First-principles data

| Compound | Space group | System | Method | Remark | E_surf [J/m2] |
|---|---|---|---|---|---|
| (100) Sc₄Ru₂ZnAl surface | P4/mmm | - | r²SCAN | - | 1.58 |
| (321) ScZr₃Os₄ surface | Im-3m | - | PBEsol | - | 2.80 |
| (10-17) Rb₂Na₂Sn₂Sb₂BrCl surface | R3m | - | r2SCAN+rVV10 | may be polar | 0.44 |
| (100) Ag₃In₈Ga surface | Pm-3m | - | r²SCAN | - | 0.62 |
| TlGdTi2O6 | Pmn21 | (211) surface | r²SCAN | - | 0.66 |
| (010) strontium metaborate surface | Pccn | - | r²SCAN | - | 0.35 |
| SrNiH3 | Pm-3m | (111) surface, no spin | r²SCAN | - | 0.89 |
| (11-21) CoBe₂ surface | P-62m | nonmagnetic calculation | r²SCAN | - | 2.84 |
| (11-20) ScSbS₃ surface | R3m | - | r2SCAN+rVV10 | - | 0.74 |
| (101) HfTaCo surface | P4/mbm | nonmagnetic calculation | r²SCAN | - | 2.42 |
| (100) CuAu-ordered GaAlAs₂ surface | - | - | r2SCAN+rVV10 | - | 0.92 |
| (201) ZnCoS₂ surface | P-4m2 | - | PBEsol | may be polar | 0.72 |
| (102) BaSrLa₂O₄ surface | P4/mmm | - | r²SCAN | perhaps lowered by a distortion | 0.70 |
| (11-20) Ge₅SeS₄ surface | R3m | - | r²SCAN | - | 0.34 |
| (111) Ir₃Ga₃Ge₄ surface | Im-3m | - | r²SCAN | - | 1.18 |
| (100) (O₂)NbF₆ surface | Immm | - | r2SCAN+rVV10 | perhaps lowered by a distortion | 0.10 |
| Sc3Ni2In3 | P-62m | (10-11) surface, no spin | r²SCAN | - | 1.36 |
| (121) orthorhombic lanthanum gallium oxide surface | - | - | r²SCAN | - | 1.24 |
| (100) Tl₂GaGe₂Si₂BO₁₂ surface | I-4 | - | r²SCAN | - | 1.12 |
| (21-31) CaLa₃Rh₄O₁₄ surface | R-3m | - | r²SCAN | - | 1.21 |
| (20-21) Sc₂SeS surface | P-6m2 | - | r²SCAN | - | 0.98 |
| GdMnCu4 | F-43m | (110) surface | r²SCAN | - | 1.58 |
| (170) Ta₃W₄B₂ surface | Cmmm | - | r²SCAN | - | 3.53 |
| (310) Ag₂PdO₃ surface | C2/m | - | r²SCAN | - | 1.02 |
| Te4S | C2 | (110) surface | r2SCAN+rVV10 | - | 0.23 |
| MoOF4 | P4/n | (110) surface | r²SCAN | - | 0.04 |
| SrZn2Sb2 | P-3m1 | (01-12) surface | r²SCAN | - | 0.46 |
| Ni2Cr2Ge2O9 | P-3c1 | (0001) surface | r2SCAN+U | - | 1.64 |
| (12-31) Na₁₂Sr₂Ca(CN₂)₉ surface | P-3m1 | - | r²SCAN | perhaps lowered by a distortion | 0.80 |
| (110) ScMnCo₄Al₂ surface | I4₁/amd | - | r²SCAN | - | 2.17 |
| (0001) CdI2-type titanium(IV) telluride surface | - | - | r2SCAN+rVV10 | - | 0.19 |
| BeB2S4 | Pc | (010) surface | r²SCAN | - | 0.45 |